Computed values

Formula, Symmetry, Case, Theory, Remark, Result, observed
V3Mn4Ge, R-3m, -, PBEsol, -, DOS within ~0.2 eV of EF 0.538 states/eV per atom; spin polarisation in the vicinity of the Fermi level -58.18 %; highest spin magnetic moment among all atomic sites 0.586 μ_B, -
Sc6Te2S, C2/m, -, PET-OMat-S (machine-learned potential), -, lowest zone-centre optic mode frequency (negative when imaginary) 76.60 cm-1, -
zirconia (ZrO2), Pca21, -, DD-RSH-CAM, -, theoretical energy gap 6.47 eV, ZrO2 (phase not stated): band gap 5.7 eV (approximate)
MgSc2SiN4, I-42m, keeping the MgGa2SiN4 lattice, TASK, -, direction-averaged hole mass mh (harmonic mean) 2.507 m_0, -
C2H6N10S2, P-1, -, DD-r2SCANH, -, theoretical direct band gap 4.669 eV, -
CsKBa2Sb2, P-6m2, -, HSE06, doubtful: it includes the strain energy of another functional's geometry, E_f -0.90 eV/atom, -
Mg2AgO6I, R3, ordered R3 structure with 62% unlike-atom pairs, SevenNet-0 (machine-learned potential), -, average volume per atom 12.4 Å^3/atom, -
DyPd5Ge2, Immm, -, PET-OMat-S (machine-learned potential), -, lowest zone-centre optic mode frequency (negative when imaginary) 31.64 cm-1, -
ZrRhPdAg, Pmmm, -, RPA@PBEsol, doubtful: it includes the strain energy of another functional's geometry, E_f -0.60 eV/atom, -
molybdenum disulfide (MoS2), P-6m2, at a pressure of 2 GPa, r2SCAN+rVV10, -, strong-absorption onset (α = 10 μm⁻¹) 2.015 eV; R(589 nm) 41.01 %; refractive index at 589 nm 4.486; absorption index k at 589 nm 0.569; refractive index at 193 nm 1.660; absorption index k at 193 nm 2.585, "MoS2 (hexagonal, P63/mmc) at ambient pressure: refractive index 4.7 (at 589 nm, single value for anisotropic crystal)"
TiCoIrAl, P4222, -, PBEsol, -, DOS within ~0.4 eV of EF 0.571 states/eV per atom; spin polarisation in the vicinity of the Fermi level 20.58 %; G_VRH 87.58 GPa; polycrystalline Young's modulus (Hill) 230.8 GPa; C11 285.4 GPa; C12 175.7 GPa, -
Ni6Ga2Al, C2/m, -, HSE06, -, DOS within ~0.2 eV of EF 0.410 states/eV per atom, -
ordered Sn0.6Ge0.1Si0.3, R3m, -, r²SCAN, -, E_f 0.16 eV/atom, -
Pb3Y2MoO9, P-3m1, -, GW (G₀W₀@r2SCAN), -, theoretical direct band gap 3.077 eV, -
NaGaO2, P63/mmc, -, HSE06@PBE, -, theoretical direct band gap 2.949 eV, -
BaAl2Ga2O7, P63/m, at a pressure of 4.5 GPa, r²SCAN, -, direction-averaged hole mass mh (harmonic mean) 2.202 m_0, -